Calculated properties

Crystal & Space group & Method & Computed band gap [eV] \\
\hline
K$_{3}$SiS$_{3}$ & #12 & HSE06 & 3.92 \\